Calculated properties

- Ru<sub>2</sub>PtCuAl<sub>2</sub> intermetallic (space group Cmmm, no. 65): PBEsol+DMFT largest paramagnetic-state d-shell local moment at long times 0.174 Bohr magnetons, highest instantaneous on-site magnetic moment of the d electrons 1.425 Bohr magnetons, quasiparticle mass renormalization 1.208
- Zr3Rh2PdAl3 (space group P31m), Mn substituting for Rh, 1 in 6: PBEsol+DMFT largest paramagnetic-state d-shell local moment at long times 0.510 Bohr magnetons, highest instantaneous on-site magnetic moment of the d electrons 2.071 Bohr magnetons
- Fe<sub>3</sub>S<sub>4</sub> (iron(II,III) sulfide) (space group P6<sub>3</sub>/m, no. 176): PBEsol+DMFT largest paramagnetic-state d-shell local moment at long times 2.116 Bohr magnetons, highest instantaneous on-site magnetic moment of the d electrons 2.567 Bohr magnetons
- hafnium titanium nitride Hf<sub>4</sub>TiN<sub>5</sub> (space group I4/m, no. 87), (110) surface plane, 10.0 Å film: PBEsol+DMFT largest paramagnetic-state d-shell local moment at long times 0.163 Bohr magnetons, highest instantaneous on-site magnetic moment of the d electrons 1.441 Bohr magnetons, quasiparticle mass renormalization 1.081
- manganese cobalt germanide MnCoGe (space group P6<sub>3</sub>/mmc, no. 194), ruthenium substitutional on cobalt, 1 in 12: PBEsol+DMFT largest paramagnetic-state d-shell local moment at long times 2.798 Bohr magnetons, highest instantaneous on-site magnetic moment of the d electrons 3.127 Bohr magnetons
- CrB<sub>2</sub> (chromium diboride) (space group P6<sub>3</sub>/mmc, no. 194), neutral boron self-interstitial, 48-atom cell: PBEsol+DMFT largest paramagnetic-state d-shell local moment at long times 0.183 Bohr magnetons, highest instantaneous on-site magnetic moment of the d electrons 1.867 Bohr magnetons
- Ti<sub>2</sub>CoGa<sub>3</sub> intermetallic (space group P6<sub>3</sub>/mmc, no. 194), (10-10) surface plane, 8.7 Å film: PBEsol+DMFT largest paramagnetic-state d-shell local moment at long times 0.425 Bohr magnetons, highest instantaneous on-site magnetic moment of the d electrons 1.691 Bohr magnetons, quasiparticle mass renormalization 1.398
- AgMg<sub>3</sub>RhY<sub>3</sub>Zn (space group P-6, no. 174): PBEsol+DMFT largest paramagnetic-state d-shell local moment at long times 0.009 Bohr magnetons, highest instantaneous on-site magnetic moment of the d electrons 1.146 Bohr magnetons, quasiparticle mass renormalization 1.005
- Cr<sub>2</sub>Ga<sub>2</sub>SSe<sub>5</sub> (space group Cm, no. 8): PBEsol+DMFT largest paramagnetic-state d-shell local moment at long times 3.235 Bohr magnetons, highest instantaneous on-site magnetic moment of the d electrons 3.435 Bohr magnetons
- Mn3Fe5 (space group R-3m), Cu substituting for Fe (site 3 of 3), 20% Cu: PBEsol+DMFT largest paramagnetic-state d-shell local moment at long times 1.083 Bohr magnetons, highest instantaneous on-site magnetic moment of the d electrons 2.109 Bohr magnetons
- ilmenite-type magnesium metasilicate, titanium substitutional on silicon, 1 in 14: PBEsol+DMFT largest paramagnetic-state d-shell local moment at long times 0.000 Bohr magnetons, highest instantaneous on-site magnetic moment of the d electrons 1.158 Bohr magnetons
- Ta2VO6 (space group P42/mnm), Sc substituting for V, 1 in 4: PBEsol+DMFT (remark: not the ground state) largest paramagnetic-state d-shell local moment at long times 2.895 Bohr magnetons, highest instantaneous on-site magnetic moment of the d electrons 2.997 Bohr magnetons
- yttrium manganese chromium silicide YMnCrSi<sub>2</sub> (space group I-4m2, no. 119), lutetium substitutional on yttrium, 1 in 5: PBEsol+DMFT largest paramagnetic-state d-shell local moment at long times 1.934 Bohr magnetons, highest instantaneous on-site magnetic moment of the d electrons 2.611 Bohr magnetons
- ZrFe3Ge2 (space group P63/mmc), neutral Fe vacancy (14-fold site), 36-atom cell: PBEsol+DMFT largest paramagnetic-state d-shell local moment at long times 2.457 Bohr magnetons, highest instantaneous on-site magnetic moment of the d electrons 2.689 Bohr magnetons
- MnAl (space group Pm-3m), Li substituting for Al, 1 in 16: PBEsol+DMFT largest paramagnetic-state d-shell local moment at long times 2.329 Bohr magnetons, highest instantaneous on-site magnetic moment of the d electrons 2.786 Bohr magnetons
- strontium nickel aluminum germanide Sr<sub>3</sub>NiAl<sub>3</sub>Ge<sub>2</sub> (space group P-62m, no. 189): PBEsol+DMFT largest paramagnetic-state d-shell local moment at long times 0.051 Bohr magnetons, highest instantaneous on-site magnetic moment of the d electrons 0.981 Bohr magnetons
- MnHfAs2 (space group P-3m1), P substituting for As (next to 3 Hf and 3 Mn), 1 in 16: PBEsol+DMFT largest paramagnetic-state d-shell local moment at long times 3.703 Bohr magnetons, highest instantaneous on-site magnetic moment of the d electrons 3.837 Bohr magnetons
- zirconium telluride Zr<sub>5</sub>Te<sub>4</sub> (space group I4/m, no. 87), iron substitutional on zirconium (12-fold site), 1 in 15: PBEsol+DMFT largest paramagnetic-state d-shell local moment at long times 2.365 Bohr magnetons, highest instantaneous on-site magnetic moment of the d electrons 2.592 Bohr magnetons
- titanium vanadium nitride TiV<sub>3</sub>N<sub>2</sub> (space group Imma, no. 74): PBEsol+DMFT largest paramagnetic-state d-shell local moment at long times 0.292 Bohr magnetons, highest instantaneous on-site magnetic moment of the d electrons 1.865 Bohr magnetons, quasiparticle mass renormalization 1.363
- CrMnRuAs (space group F-43m), (110) surface, 8.3 Å film: PBEsol+DMFT largest paramagnetic-state d-shell local moment at long times 4.219 Bohr magnetons, highest instantaneous on-site magnetic moment of the d electrons 4.326 Bohr magnetons
- Mo2PtAl9 (space group R3): PBEsol+DMFT largest paramagnetic-state d-shell local moment at long times 0.216 Bohr magnetons, highest instantaneous on-site magnetic moment of the d electrons 1.776 Bohr magnetons
- tantalum cobalt boride Ta<sub>2</sub>Co<sub>6</sub>B (space group Fm-3m, no. 225): PBEsol+DMFT largest paramagnetic-state d-shell local moment at long times 0.164 Bohr magnetons, highest instantaneous on-site magnetic moment of the d electrons 1.416 Bohr magnetons, quasiparticle mass renormalization 1.432
- copper molybdenum oxide Cu<sub>6</sub>MoO<sub>8</sub> (space group Pm-3, no. 200): PBEsol+DMFT largest paramagnetic-state d-shell local moment at long times 1.854 Bohr magnetons, highest instantaneous on-site magnetic moment of the d electrons 2.205 Bohr magnetons
- FeNb2O6 (space group C2/m), (001) surface, 17.9 Å film: PBEsol+DMFT largest paramagnetic-state d-shell local moment at long times 3.864 Bohr magnetons, highest instantaneous on-site magnetic moment of the d electrons 3.885 Bohr magnetons
- AsMnS<sub>4</sub>, neutral manganese vacancy in a sheet, 36-atom cell: PBEsol+DMFT largest paramagnetic-state d-shell local moment at long times 2.675 Bohr magnetons, highest instantaneous on-site magnetic moment of the d electrons 3.008 Bohr magnetons
- Cu3AsS4 (space group P-43m), Pd substituting for Cu, 8.33% Pd: PBEsol+DMFT largest paramagnetic-state d-shell local moment at long times 0.260 Bohr magnetons, highest instantaneous on-site magnetic moment of the d electrons 0.827 Bohr magnetons
- FeGeNi<sub>2</sub>O<sub>6</sub> (space group R3, no. 146): PBEsol+DMFT largest paramagnetic-state d-shell local moment at long times 4.660 Bohr magnetons, highest instantaneous on-site magnetic moment of the d electrons 4.697 Bohr magnetons
- RuCo<sub>2</sub>Ni<sub>3</sub>Al<sub>6</sub> intermetallic (space group Pmm2, no. 25), gallium substitutional on nickel (next to 8 Al, 5 Ni and 1 Ru), 1 in 6: PBEsol+DMFT largest paramagnetic-state d-shell local moment at long times 0.327 Bohr magnetons, highest instantaneous on-site magnetic moment of the d electrons 1.356 Bohr magnetons
- niobium molybdenum arsenide NbMoAs<sub>2</sub> (space group Pc, no. 7): PBEsol+DMFT largest paramagnetic-state d-shell local moment at long times 0.135 Bohr magnetons, highest instantaneous on-site magnetic moment of the d electrons 1.772 Bohr magnetons, quasiparticle mass renormalization 1.117
- barium manganese rhodium arsenide BaMnRhAs<sub>2</sub> (space group I-4m2, no. 119): PBEsol+DMFT largest paramagnetic-state d-shell local moment at long times 2.349 Bohr magnetons, highest instantaneous on-site magnetic moment of the d electrons 2.912 Bohr magnetons
- tantalum vanadium germanide TaVGe (space group Imma, no. 74): PBEsol+DMFT largest paramagnetic-state d-shell local moment at long times 0.199 Bohr magnetons, highest instantaneous on-site magnetic moment of the d electrons 1.839 Bohr magnetons, quasiparticle mass renormalization 1.144
- V<sub>5</sub>S<sub>8</sub> (pentavanadium octasulfide) (space group C2/m, no. 12), gallium substitutional on sulfur (site 2 of 3), 3.12% Ga: PBEsol+DMFT largest paramagnetic-state d-shell local moment at long times 1.962 Bohr magnetons, highest instantaneous on-site magnetic moment of the d electrons 2.412 Bohr magnetons